crystal; case; theory; remark; result
pristine W(110); "reaction SiH2I2 → SiH2I* + I* at a full inhibitor layer of butanethiol (bound by BuSH → C4H9* + S* + ½ H2; 2.7 per nm²), less one molecule per cell,, 1.48 nm² of surface per supercell"; rev-vdW-DF2//r2SCAN+rVV10; not checked against measurements; reaction energy (from the separated reactants to the adsorbed products) -2.90 eV
amorphous Al2O3 with 7.2 OH per nm²; reaction OH* + HCOOH → O2CH* + H2O, 1.11 nm² cell; rev-vdW-DF2//r2SCAN+rVV10; "not checked against measurements; one patch of a glass that a learned potential made; other bonds change too; the slab has a lower form"; "reaction energy (from the separated reactants to the separated products) -0.03 eV; desorption energy of the gaseous product 1.08 eV"